Calculated properties

With optB88-vdW//rev-vdW-DF2, we obtain for the step in which adsorbed CH3C(O)NCH2 and adsorbed O react to give adsorbed CH3C(O)NCH and adsorbed OH on Ru(10-15) (remark: the same calculation in rev-vdW-DF2 missed its lab check) an activation barrier from reactants adsorbed at infinite separation of 1.53 eV.
Calculations on Al(CH3)3F* + MoF5* → Al(CH3)2F* + Mo(CH3)F5* on Mo(110) with optB88-vdW//rev-vdW-DF2 (remark: the same calculation in rev-vdW-DF2 missed its lab check; the barrier may be far too high, as the path may not begin at the reactant's lowest pose; only an estimate, as no saddle converged; a reactant or product has no intact minimum) yield an activation barrier from reactants adsorbed at infinite separation of 1.82 eV.